Simulation summary

r2SCAN + Boltzmann transport with a constant relaxation time predicts that hexagonal Be2 Hf1 in P6/mmm (geometry optimized at the r²SCAN level) (remark: this method missed its lab check on Hall coefficients for a constant mean free path; the lattice has imaginary phonons at 295 K in one or more functionals) has a low-field ordinary Hall constant at 295 K for a field applied along the a direction (positive if hole-like) of 0.732 ×10⁻¹⁰ m³/C, a weak-field ordinary Hall constant at 295 K for a c-axis field (positive if hole-like) of 3.48 ×10⁻¹⁰ m³/C and a direction-averaged ordinary low-field Hall coefficient RH at 295 K (negative for electrons) of 1.65 ×10⁻¹⁰ m³/C.
PBEsol + Boltzmann transport with a constant relaxation time predicts that orthorhombic Au3 Hf1 in Pmmn (crystal structure from r2SCAN, cell edges a, c, b in order of increasing length) (remark: the same calculation in r2SCAN missed its lab check on Hall coefficients for a constant mean free path; a component's sign depends on the scattering that is assumed; so anisotropic that a polycrystal's value can lie far from the mean) has a low-field ordinary Hall constant at 295 K for a field applied along the a direction (positive if hole-like) of -3.93 ×10⁻¹⁰ m³/C, an ordinary Hall coefficient for B ∥ b and ωcτ ≪ 1 at 295 K (RH < 0 for electrons) of -1.19 ×10⁻¹⁰ m³/C, a weak-field ordinary Hall constant at 295 K for a c-axis field (positive if hole-like) of -1.12 ×10⁻¹⁰ m³/C and a direction-averaged ordinary low-field Hall coefficient RH at 295 K (negative for electrons) of -2.08 ×10⁻¹⁰ m³/C.
r2SCAN + spin-orbit coupling + Boltzmann transport with a constant mean free path gives Mg3Ni2Ga in Fd-3m (r2SCAN structure) (remark: the same calculation in r2SCAN missed its lab check) an ordinary Hall effect (OHE) coefficient at 295 K (weak field, negative for electrons) of -0.925 ×10⁻¹⁰ m³/C.
r2SCAN + spin-orbit coupling + Boltzmann transport with a constant relaxation time gives hexagonal Au1 Mg3 in P6_3cm (geometry optimized at the r²SCAN level) (remark: the same calculation in r2SCAN missed its lab check on Hall coefficients for a constant mean free path; a component's sign depends on the scattering that is assumed; may not be converged) a low-field ordinary Hall constant at 295 K for a field applied along the a direction (positive if hole-like) of 0.728 ×10⁻¹⁰ m³/C, a weak-field ordinary Hall constant at 295 K for a c-axis field (positive if hole-like) of 1.87 ×10⁻¹⁰ m³/C and a direction-averaged ordinary low-field Hall coefficient RH at 295 K (negative for electrons) of 1.11 ×10⁻¹⁰ m³/C.
PBEsol + Boltzmann transport with a constant mean free path predicts that Li2PtSb in F-43m (r2SCAN structure) (remark: the same calculation in r2SCAN missed its lab check) has an ordinary Hall effect (OHE) coefficient at 295 K (weak field, negative for electrons) of 2.45 ×10⁻¹⁰ m³/C.
r2SCAN + Boltzmann transport with a constant mean free path gives hexagonal ordered Mg0.75Hg0.25 in P6_3/mmc (geometry optimized at the r²SCAN level) (remark: this method missed its lab check; a component's sign depends on the scattering that is assumed) a low-field ordinary Hall constant at 295 K for a field applied along the a direction (positive if hole-like) of -7.91 ×10⁻¹⁰ m³/C, a weak-field ordinary Hall constant at 295 K for a c-axis field (positive if hole-like) of -0.230 ×10⁻¹⁰ m³/C and a direction-averaged ordinary low-field Hall coefficient RH at 295 K (negative for electrons) of -5.35 ×10⁻¹⁰ m³/C.
r2SCAN + spin-orbit coupling + Boltzmann transport with a constant relaxation time gives tetragonal Hf4 Ni1 P1 in P4/mcc (geometry optimized at the r²SCAN level) (remark: the same calculation in r2SCAN missed its lab check on Hall coefficients for a constant mean free path; a component's sign depends on the scattering that is assumed) a low-field ordinary Hall constant at 295 K for a field applied along the a direction (positive if hole-like) of 1.47 ×10⁻¹⁰ m³/C, a weak-field ordinary Hall constant at 295 K for a c-axis field (positive if hole-like) of -5.80 ×10⁻¹⁰ m³/C and a direction-averaged ordinary low-field Hall coefficient RH at 295 K (negative for electrons) of -0.953 ×10⁻¹⁰ m³/C.
r2SCAN + Boltzmann transport with a constant relaxation time predicts that orthorhombic molybdenum borocarbide in Cmcm (after r2SCAN structural relaxation, unit cell with c < a < b) (remark: this method missed its lab check on Hall coefficients for a constant mean free path; the lattice has imaginary phonons at 295 K in one or more functionals; so anisotropic that a polycrystal's value can lie far from the mean) has a low-field ordinary Hall constant at 295 K for a field applied along the a direction (positive if hole-like) of -1.82 ×10⁻¹⁰ m³/C, an ordinary Hall coefficient for B ∥ b and ωcτ ≪ 1 at 295 K (RH < 0 for electrons) of -1.36 ×10⁻¹⁰ m³/C, a weak-field ordinary Hall constant at 295 K for a c-axis field (positive if hole-like) of -2.47 ×10⁻¹⁰ m³/C and a direction-averaged ordinary low-field Hall coefficient RH at 295 K (negative for electrons) of -1.89 ×10⁻¹⁰ m³/C.
HSE06 + Boltzmann transport with a constant relaxation time gives YRh2 in Fd-3m (r2SCAN structure) (remark: the same calculation in r2SCAN missed its lab check on Hall coefficients for a constant mean free path) an ordinary Hall effect (OHE) coefficient at 295 K (weak field, negative for electrons) of -0.379 ×10⁻¹⁰ m³/C.
r2SCAN + Boltzmann transport with a constant relaxation time gives cubic Lu1 Tl3 in Pm-3m (geometry optimized at the r²SCAN level) (remark: this method missed its lab check on Hall coefficients for a constant mean free path) an ordinary Hall effect (OHE) coefficient at 295 K (weak field, negative for electrons) of -2.43 ×10⁻¹⁰ m³/C.
PBEsol + Boltzmann transport with a constant mean free path predicts that cubic Al1 Au2 Hf3 in Fd-3m (geometry optimized at the r²SCAN level) (remark: the same calculation in r2SCAN missed its lab check) has an ordinary Hall effect (OHE) coefficient at 295 K (weak field, negative for electrons) of 6.36 ×10⁻¹⁰ m³/C.
LAK + Boltzmann transport with a constant relaxation time predicts that hexagonal Laves phase WBe2 (geometry optimized at the r²SCAN level) (remark: the same calculation in r2SCAN missed its lab check on Hall coefficients for a constant mean free path; the mean Hall coefficient's sign depends on the scattering that is assumed) has a low-field ordinary Hall constant at 295 K for a field applied along the a direction (positive if hole-like) of 0.824 ×10⁻¹⁰ m³/C, a weak-field ordinary Hall constant at 295 K for a c-axis field (positive if hole-like) of 1.83 ×10⁻¹⁰ m³/C and a direction-averaged ordinary low-field Hall coefficient RH at 295 K (negative for electrons) of 1.16 ×10⁻¹⁰ m³/C.
r2SCAN + Boltzmann transport with a constant relaxation time gives CsCl-type ScZn (geometry optimized at the r²SCAN level) (remark: this method missed its lab check on Hall coefficients for a constant mean free path; the mean Hall coefficient's sign depends on the scattering that is assumed) an ordinary Hall effect (OHE) coefficient at 295 K (weak field, negative for electrons) of 1.24 ×10⁻¹⁰ m³/C.
r2SCAN + spin-orbit coupling + Boltzmann transport with a constant relaxation time predicts that KCu4As2 in R-3m (r2SCAN structure) (remark: the same calculation in r2SCAN missed its lab check on Hall coefficients for a constant mean free path; the mean Hall coefficient's sign depends on the scattering that is assumed; so anisotropic that a polycrystal's value can lie far from the mean; numerically unsure, as it hardly conducts in one direction) has a low-field ordinary Hall constant at 295 K for a field applied along the a direction (positive if hole-like) of -2.56 ×10⁻¹⁰ m³/C, a weak-field ordinary Hall constant at 295 K for a c-axis field (positive if hole-like) of 3.96 ×10⁻¹⁰ m³/C and a direction-averaged ordinary low-field Hall coefficient RH at 295 K (negative for electrons) of -0.385 ×10⁻¹⁰ m³/C.
PBEsol + Boltzmann transport with a constant relaxation time predicts that orthorhombic Ga1 Pd2 in Pnma (at the r2SCAN equilibrium geometry, lattice constants ordered b < a < c) (remark: the same calculation in r2SCAN missed its lab check on Hall coefficients for a constant mean free path) has a low-field ordinary Hall constant at 295 K for a field applied along the a direction (positive if hole-like) of 1.95 ×10⁻¹⁰ m³/C, an ordinary Hall coefficient for B ∥ b and ωcτ ≪ 1 at 295 K (RH < 0 for electrons) of 0.239 ×10⁻¹⁰ m³/C, a weak-field ordinary Hall constant at 295 K for a c-axis field (positive if hole-like) of 3.06 ×10⁻¹⁰ m³/C and a direction-averaged ordinary low-field Hall coefficient RH at 295 K (negative for electrons) of 1.75 ×10⁻¹⁰ m³/C.
PBEsol + Boltzmann transport with a constant mean free path gives hexagonal La1 Ni1 P1 in P6_3/mmc (geometry optimized at the r²SCAN level) (remark: the same calculation in r2SCAN missed its lab check; so anisotropic that a polycrystal's value can lie far from the mean) a low-field ordinary Hall constant at 295 K for a field applied along the a direction (positive if hole-like) of 1.47 ×10⁻¹⁰ m³/C, a weak-field ordinary Hall constant at 295 K for a c-axis field (positive if hole-like) of 0.011 ×10⁻¹⁰ m³/C and a direction-averaged ordinary low-field Hall coefficient RH at 295 K (negative for electrons) of 0.983 ×10⁻¹⁰ m³/C.
HSE06 + Boltzmann transport with a constant mean free path gives hexagonal Hg2 Sr1 in P6/mmm (geometry optimized at the r²SCAN level) (remark: the same calculation in r2SCAN missed its lab check; the lattice has imaginary phonons at 295 K in one or more functionals; a component's sign depends on the scattering that is assumed) a low-field ordinary Hall constant at 295 K for a field applied along the a direction (positive if hole-like) of -0.227 ×10⁻¹⁰ m³/C, a weak-field ordinary Hall constant at 295 K for a c-axis field (positive if hole-like) of 8.39 ×10⁻¹⁰ m³/C and a direction-averaged ordinary low-field Hall coefficient RH at 295 K (negative for electrons) of 2.65 ×10⁻¹⁰ m³/C.
HSE06 + Boltzmann transport with a constant mean free path gives zirconium carbosulfide MAX phase (geometry optimized at the r²SCAN level) (remark: the same calculation in r2SCAN missed its lab check; so anisotropic that a polycrystal's value can lie far from the mean) a low-field ordinary Hall constant at 295 K for a field applied along the a direction (positive if hole-like) of -22.2 ×10⁻¹⁰ m³/C, a weak-field ordinary Hall constant at 295 K for a c-axis field (positive if hole-like) of -9.03 ×10⁻¹⁰ m³/C and a direction-averaged ordinary low-field Hall coefficient RH at 295 K (negative for electrons) of -17.8 ×10⁻¹⁰ m³/C.
r2SCAN + Boltzmann transport with a constant relaxation time gives cubic Li1 Pt2 in Fd-3m (geometry optimized at the r²SCAN level) (remark: this method missed its lab check on Hall coefficients for a constant mean free path) an ordinary Hall effect (OHE) coefficient at 295 K (weak field, negative for electrons) of 1.96 ×10⁻¹⁰ m³/C.
LAK + Boltzmann transport with a constant mean free path predicts that ZrPtGe in Pnma (r2SCAN structure, axes b < a < c) (remark: the same calculation in r2SCAN missed its lab check; its Fermi surface is small, so slight doping could change this greatly) has a low-field ordinary Hall constant at 295 K for a field applied along the a direction (positive if hole-like) of -229 ×10⁻¹⁰ m³/C, an ordinary Hall coefficient for B ∥ b and ωcτ ≪ 1 at 295 K (RH < 0 for electrons) of 49.3 ×10⁻¹⁰ m³/C, a weak-field ordinary Hall constant at 295 K for a c-axis field (positive if hole-like) of 116 ×10⁻¹⁰ m³/C and a direction-averaged ordinary low-field Hall coefficient RH at 295 K (negative for electrons) of -21.2 ×10⁻¹⁰ m³/C.
r2SCAN + spin-orbit coupling + Boltzmann transport with a constant relaxation time gives InNbS2 in P-6m2 (r2SCAN structure) (remark: the same calculation in r2SCAN missed its lab check on Hall coefficients for a constant mean free path) a low-field ordinary Hall constant at 295 K for a field applied along the a direction (positive if hole-like) of 1.98 ×10⁻¹⁰ m³/C, a weak-field ordinary Hall constant at 295 K for a c-axis field (positive if hole-like) of 1.27 ×10⁻¹⁰ m³/C and a direction-averaged ordinary low-field Hall coefficient RH at 295 K (negative for electrons) of 1.75 ×10⁻¹⁰ m³/C.
PBEsol + Boltzmann transport with a constant mean free path predicts that Na2AuSn3 in P63/mmc (r2SCAN structure) (remark: the same calculation in r2SCAN missed its lab check; the mean Hall coefficient's sign depends on the scattering that is assumed) has a low-field ordinary Hall constant at 295 K for a field applied along the a direction (positive if hole-like) of -30.6 ×10⁻¹⁰ m³/C, a weak-field ordinary Hall constant at 295 K for a c-axis field (positive if hole-like) of 5.92 ×10⁻¹⁰ m³/C and a direction-averaged ordinary low-field Hall coefficient RH at 295 K (negative for electrons) of -18.4 ×10⁻¹⁰ m³/C.
HSE06 + Boltzmann transport with a constant relaxation time predicts that hexagonal Al9 Ba1 Ni2 in P6/mmm (geometry optimized at the r²SCAN level) (remark: the same calculation in r2SCAN missed its lab check on Hall coefficients for a constant mean free path; a component's sign depends on the scattering that is assumed) has a low-field ordinary Hall constant at 295 K for a field applied along the a direction (positive if hole-like) of 4.98 ×10⁻¹⁰ m³/C, a weak-field ordinary Hall constant at 295 K for a c-axis field (positive if hole-like) of 2.77 ×10⁻¹⁰ m³/C and a direction-averaged ordinary low-field Hall coefficient RH at 295 K (negative for electrons) of 4.24 ×10⁻¹⁰ m³/C.
r2SCAN + spin-orbit coupling + Boltzmann transport with a constant mean free path predicts that kotulskite (palladium monotelluride) in P6_3/mmc (geometry optimized at the r²SCAN level) (remark: the same calculation in r2SCAN missed its lab check; the mean Hall coefficient's sign depends on the scattering that is assumed) has a low-field ordinary Hall constant at 295 K for a field applied along the a direction (positive if hole-like) of -0.516 ×10⁻¹⁰ m³/C, a weak-field ordinary Hall constant at 295 K for a c-axis field (positive if hole-like) of -3.88 ×10⁻¹⁰ m³/C and a direction-averaged ordinary low-field Hall coefficient RH at 295 K (negative for electrons) of -1.64 ×10⁻¹⁰ m³/C.